{"formula": "LiBeP", "sg": "F-43m", "xc": "HSE", "net magnetic moment μ [μB/atom]": 0.00}